First-principles data

crystal, symmetry, system, theory, remark, result
PbSr2O2S2, "C2/m, monoclinic", -, DFT-r2SCAN, -, shear modulus (Hill average) 26.35 GPa; Young's modulus (Hill average) 69.00 GPa; Poisson's ratio (Hill average) 0.309; longitudinal speed of sound in a polycrystal 4.198 km/s; transverse speed of sound in a polycrystal 2.207 km/s
AlRuNbMg, "F-43m, cubic", -, DFT (LDA), -, shear modulus (Hill average) 74.71 GPa; Young's modulus (Hill average) 196.1 GPa; elastic constant C11 227.6 GPa; elastic constant C12 147.4 GPa; elastic constant C44 113.2 GPa
Zn2HgBeTe2Se2, "P1, triclinic", -, MACE-MPA-0 (machine-learned potential), -, shear modulus (Hill average) 23.48 GPa; Young's modulus (Hill average) 61.06 GPa; Poisson's ratio (Hill average) 0.300; longitudinal speed of sound in a polycrystal 3.716 km/s; transverse speed of sound in a polycrystal 1.985 km/s; elastic Debye temperature 222.1 K
CuPt5Si, "P4/mmm, tetragonal", at the lattice parameters of Pt5AgSi, PET-OMat-S (machine-learned potential), -, shear modulus (Hill average) 53.41 GPa; Young's modulus (Hill average) 144.7 GPa; elastic constant C11 222.9 GPa; elastic constant C12 154.6 GPa; elastic constant C13 133.0 GPa; elastic constant C33 208.1 GPa
CdGaAlSe2TeS, P1, -, PET-OMAD-S+D3(BJ) (machine-learned potential), -, shear modulus (Hill average) 20.63 GPa; Young's modulus (Hill average) 52.86 GPa; Poisson's ratio (Hill average) 0.281; longitudinal speed of sound in a polycrystal 3.671 km/s; transverse speed of sound in a polycrystal 2.024 km/s; elastic Debye temperature 230.2 K
Zr2Lu2S7, "Fd-3m, cubic", at the lattice parameters of La2Zr2S7, SevenNet-0 (machine-learned potential), -, shear modulus (Hill average) 19.91 GPa; Young's modulus (Hill average) 53.42 GPa; elastic constant C11 111.0 GPa; elastic constant C12 28.88 GPa; elastic constant C44 11.70 GPa; Poisson's ratio (Hill average) 0.342
Sn2GaAu2, "Cmc21, orthorhombic", -, SevenNet-l3i5 (machine-learned potential), -, shear modulus (Hill average) 9.79 GPa; Young's modulus (Hill average) 27.57 GPa; Poisson's ratio (Hill average) 0.408; longitudinal speed of sound in a polycrystal 2.609 km/s; transverse speed of sound in a polycrystal 1.029 km/s; elastic Debye temperature 118.5 K
Ta2Nb4As3Bi3, "Cm, monoclinic", -, PET-OMAD-S (machine-learned potential), -, shear modulus (Hill average) 62.26 GPa; Young's modulus (Hill average) 162.4 GPa; Poisson's ratio (Hill average) 0.305; longitudinal speed of sound in a polycrystal 4.472 km/s; transverse speed of sound in a polycrystal 2.370 km/s; elastic Debye temperature 291.6 K
TaNbCo4, P-6m2, -, MACE-MPA-0 (machine-learned potential), -, shear modulus (Hill average) 67.52 GPa; Young's modulus (Hill average) 183.5 GPa; highest zone-centre vibration of the computed cell 305.4 cm⁻¹; energy relative to the P63mc order 1.750 meV/atom; Poisson's ratio (Hill average) 0.359; longitudinal speed of sound in a polycrystal 5.280 km/s
HfBa2O4, "I4/mmm, tetragonal", external pressure of 15 GPa, DFT-PBEsol, -, shear modulus (Hill average) 66.18 GPa; Young's modulus (Hill average) 178.0 GPa; elastic constant C11 364.7 GPa; elastic constant C12 100.3 GPa; elastic constant C13 113.8 GPa; elastic constant C44 31.98 GPa
Ag2Se (silver(I) selenide), "Cmcm, orthorhombic", -, DFT-PBEsol, -, shear modulus (Hill average) 9.56 GPa; Young's modulus (Hill average) 25.80 GPa; Poisson's ratio (Hill average) 0.349; longitudinal speed of sound in a polycrystal 2.338 km/s; transverse speed of sound in a polycrystal 1.126 km/s
Ba2Ca2AsBiS, "I4mm, tetragonal", -, MACE-MPA-0+D3(BJ) (machine-learned potential), -, shear modulus (Hill average) 17.80 GPa; Young's modulus (Hill average) 45.83 GPa; elastic constant C11 87.19 GPa; elastic constant C12 14.98 GPa; elastic constant C13 10.20 GPa; elastic constant C33 78.83 GPa
CoMoV3Ti3, "Fmmm, orthorhombic", -, MACE-MPA-0 (machine-learned potential), doubtful: the cell is unstable against strain in DFT, shear modulus (Hill average) 29.67 GPa; Young's modulus (Hill average) 83.01 GPa; Poisson's ratio (Hill average) 0.399; longitudinal speed of sound in a polycrystal 5.177 km/s; transverse speed of sound in a polycrystal 2.123 km/s; elastic Debye temperature 295.2 K
InCr3, "Pm-3n, cubic", -, DFT-PBEsol, doubtful: the cell is unstable against strain in DFT, shear modulus (Hill average) 54.12 GPa; Young's modulus (Hill average) 149.4 GPa; elastic constant C11 271.2 GPa; elastic constant C12 177.4 GPa; elastic constant C44 59.58 GPa; Poisson's ratio (Hill average) 0.381
CdIr7, "Fm-3m, cubic", -, GFN1-xTB (tight binding), -, shear modulus (Hill average) 95.25 GPa; Young's modulus (Hill average) 245.2 GPa; elastic constant C11 277.2 GPa; elastic constant C12 149.3 GPa; elastic constant C44 124.4 GPa; Poisson's ratio (Hill average) 0.287
W2V5Ti, "I4/mmm, tetragonal", -, MACE-MPA-0 (machine-learned potential), -, shear modulus (Hill average) 46.20 GPa; Young's modulus (Hill average) 128.8 GPa; elastic constant C11 302.7 GPa; elastic constant C12 147.6 GPa; elastic constant C13 153.0 GPa; elastic constant C33 319.4 GPa
Al2In, "P-3m1, trigonal", -, PET-MAD-S 1.6 (machine-learned potential), -, shear modulus (Hill average) 11.20 GPa; Young's modulus (Hill average) 31.79 GPa; elastic constant C11 84.81 GPa; elastic constant C12 60.22 GPa; elastic constant C13 52.60 GPa; elastic constant C33 95.23 GPa
CsPdO6I, P312, -, DFT-PBEsol, -, shear modulus (Hill average) 23.28 GPa; Young's modulus (Hill average) 61.08 GPa; elastic constant C11 139.6 GPa; elastic constant C12 67.21 GPa; elastic constant C13 20.32 GPa
Nb2Rh2TlSb, I-42d, -, PET-OMAD-S (machine-learned potential), -, shear modulus (Hill average) 57.82 GPa; Young's modulus (Hill average) 154.5 GPa; elastic constant C11 232.4 GPa; elastic constant C12 120.2 GPa; elastic constant C13 117.8 GPa; elastic constant C33 236.0 GPa
Co7Mn, "P-6m2, hexagonal", -, DFT-PBEsol, doubtful, shear modulus (Hill average) 128.8 GPa; Young's modulus (Hill average) 325.1 GPa; elastic constant C11 409.1 GPa; elastic constant C12 158.0 GPa; elastic constant C13 115.0 GPa; elastic constant C33 451.4 GPa
K5HBr4, "R-3m, rhombohedral", -, PET-MAD-S 1.6 (machine-learned potential), -, shear modulus (Hill average) 8.65 GPa; Young's modulus (Hill average) 21.57 GPa; elastic constant C11 24.03 GPa; elastic constant C12 8.22 GPa; elastic constant C13 10.03 GPa; elastic constant C33 22.91 GPa
GaZnPdPt, "P4mm, tetragonal", at the lattice parameters of PtPdAgGa, PET-OMAD-S (machine-learned potential), -, shear modulus (Hill average) 35.75 GPa; Young's modulus (Hill average) 97.71 GPa; elastic constant C11 176.1 GPa; elastic constant C12 89.36 GPa; elastic constant C13 106.1 GPa; elastic constant C33 145.7 GPa
Al2Cu3Pt2, "R3m, rhombohedral", -, EAM (force field), doubtful: it relaxed to a cell whose proportions differ from the given one's by over 8%, shear modulus (Hill average) 39.88 GPa; Young's modulus (Hill average) 108.6 GPa; elastic constant C11 209.1 GPa; elastic constant C12 113.4 GPa; elastic constant C13 84.90 GPa; elastic constant C33 200.2 GPa
CdSn2MgTe4, "P2/m, monoclinic", -, DFT-PBEsol, -, shear modulus (Hill average) 22.38 GPa; Young's modulus (Hill average) 58.30 GPa; Poisson's ratio (Hill average) 0.302; longitudinal speed of sound in a polycrystal 3.528 km/s; transverse speed of sound in a polycrystal 1.877 km/s; elastic Debye temperature 203.5 K
Mo3Nb3SiGe, "R3, rhombohedral", -, PET-OMAD-S (machine-learned potential), -, shear modulus (Hill average) 97.07 GPa; Young's modulus (Hill average) 250.2 GPa; elastic constant C11 323.7 GPa; elastic constant C12 129.8 GPa; elastic constant C13 140.1 GPa; elastic constant C33 311.5 GPa
Ga3Ta2, "P-1, triclinic", -, PET-MAD-S 1.6 (machine-learned potential), -, shear modulus (Hill average) 84.01 GPa; Young's modulus (Hill average) 207.2 GPa; Poisson's ratio (Hill average) 0.233; longitudinal speed of sound in a polycrystal 4.555 km/s; transverse speed of sound in a polycrystal 2.686 km/s; elastic Debye temperature 349.6 K
Cu3V, "P63/mmc, hexagonal", -, PET-OMat-S (machine-learned potential), not the ground state, shear modulus (Hill average) 49.34 GPa; Young's modulus (Hill average) 130.3 GPa; energy relative to the Fm-3m structure 50.60 meV/atom; Poisson's ratio (Hill average) 0.320; longitudinal speed of sound in a polycrystal 4.821 km/s; transverse speed of sound in a polycrystal 2.479 km/s
InLuSr2Te4, "P2/m, monoclinic", at the lattice parameters of Sr2LaInTe4, PET-OMat-S (machine-learned potential), -, shear modulus (Hill average) 17.55 GPa; Young's modulus (Hill average) 42.85 GPa; Poisson's ratio (Hill average) 0.220; longitudinal speed of sound in a polycrystal 3.009 km/s; transverse speed of sound in a polycrystal 1.802 km/s; elastic Debye temperature 177.4 K
AlZnSr6, "Cmmm, orthorhombic", -, SevenNet-l3i5 (machine-learned potential), -, shear modulus (Hill average) 10.88 GPa; Young's modulus (Hill average) 27.21 GPa; Poisson's ratio (Hill average) 0.250; longitudinal speed of sound in a polycrystal 3.317 km/s; transverse speed of sound in a polycrystal 1.916 km/s; elastic Debye temperature 180.4 K
Ir2V3Ti3, "R32, rhombohedral", -, MACE-MPA-0 (machine-learned potential), -, shear modulus (Hill average) 63.47 GPa; Young's modulus (Hill average) 169.6 GPa; elastic constant C11 255.3 GPa; elastic constant C12 127.5 GPa; elastic constant C13 130.9 GPa; elastic constant C33 261.5 GPa
In3YLa2S6, "C2/m, monoclinic", -, SevenNet-0 (machine-learned potential), -, shear modulus (Hill average) 17.29 GPa; Young's modulus (Hill average) 45.80 GPa; Poisson's ratio (Hill average) 0.324; longitudinal speed of sound in a polycrystal 3.835 km/s; transverse speed of sound in a polycrystal 1.955 km/s; elastic Debye temperature 215.7 K
Mn2Ti2CSi2, I4/mmm, -, PET-OMat-S (machine-learned potential), -, shear modulus (Hill average) 86.68 GPa; Young's modulus (Hill average) 221.3 GPa; elastic constant C11 323.5 GPa; elastic constant C12 107.0 GPa; elastic constant C13 72.62 GPa; elastic constant C33 335.6 GPa